[DFT (r2SCAN)] Si2 Ti1 (space group Cmcm, orthorhombic), phosphorus hopping between interstitial positions, P sits on an Si site and kicks that Si out at equilibrium, highest saddle for migration in the (010) plane, coordination 4 Si, 1 Ti, off-site Si host atoms: vibrational quantum of P for the lower of two modes orthogonal to the reaction coordinate (rigid host) = 21 meV, ħω of P (stiffer of two modes perpendicular to the path, fixed host) = 64 meV